{"compound": "MgBe2Te3", "space_group": "Cc", "system": "B substituting for Be (site 1 of 2), 1 in 12", "method": "r²SCAN", "total spin magnetic moment of the cell [μB]": 1, "largest on-site spin moment [μB]": 0.327}
{"compound": "In3Sr2Ba", "system": "slab model of the (101) surface, film thickness ~8 Å, {310}-oriented with respect to the parent cubic axes, Ga in place of the outermost In", "method": "GGA-PBEsol", "D(E) averaged from about 0.2 eV below to about 0.2 eV above EF [states/eV per atom]": 0.697}
{"compound": "Cu5Ni", "space_group": "Amm2, No. 38", "system": "neutral Cu-on-Ni antisite defect, 36 atoms per supercell", "method": "GGA-PBEsol", "D(E) averaged from about 0.4 eV below to about 0.4 eV above EF [states/eV per atom]": 0.476}
{"compound": "Cu3PtCo3", "space_group": "R3m, No. 160", "method": "GGA-PBEsol", "remark": "without LO-TO splitting", "highest phonon wavenumber at q = 0 (without LO–TO splitting) [1/cm]": 281}
{"compound": "SnSr2O4", "space_group": "Cmce, No. 64", "system": "Cd-for-Sn substitution, substituted fraction x = 1/4", "method": "r²SCAN", "substitutional energy [eV]": 5.57}
{"compound": "NbTi2Mg", "space_group": "P4/mmm, No. 123", "system": "Hf-for-Ti substitution, substituted fraction x = 1/16", "method": "r2SCAN+SOC", "remark": "doubtful: it includes the strain energy of another functional's geometry", "substitutional energy [eV]": 0.08}
{"compound": "2H-TaSe2", "space_group": "P63/mmc", "system": "I substituting for Se, 1 in 16", "method": "rVV10", "substitutional energy [eV]": -0.20}
{"compound": "Ti2CrCN2", "space_group": "I4mm", "method": "PET-OMat-S (machine-learned potential)", "remark": "not the ground state", "elastic stiffness c44 [GPa]": 123.6, "Poisson's ratio (Voigt–Reuss–Hill average)": 0.247}
{"compound": "Zn3Be2SSe4", "space_group": "I-4m2, No. 119", "method": "HSE", "a-axis lattice constant [angstrom]": 3.814, "length of lattice vector c [angstrom]": 27.45, "ρ [g cm⁻³]": 4.675, "mean nearest-neighbour distance [angstrom]": 2.330, "separation of the closest pair of atoms [angstrom]": 2.204}
{"compound": "InGa3TeSe2S", "space_group": "Pm", "method": "r2SCAN+D3(BJ)", "electron effective mass m* [mₑ]": 0.18}
{"compound": "Cu2FeMnTe4", "space_group": "P-42m, No. 111", "method": "HSE", "remark": "not the ground state", "calculated electronic band gap [eV]": 0.00}
{"compound": "SnPt12Mn3", "space_group": "P4/mmm, No. 123", "system": "neutral vacancy on the Pt sublattice (site 1 of 5), pure-element reservoirs, 32-atom supercell", "method": "GGA-PBEsol", "formation energy E_f [eV]": 2.01}